ScAu3 (space group I4/mmm, tetragonal)
functional: DFT-r2SCAN
plasma frequency: 5.18 eV
rms Fermi velocity: 6.74 ×10⁵ m/s
resistivity times mean free path: 13.2 ×10⁻¹⁶ Ω m²
lowest plasma frequency: 4.56 eV
highest plasma frequency: 5.46 eV
resistivity times mean free path along best axis: 12.1 ×10⁻¹⁶ Ω m²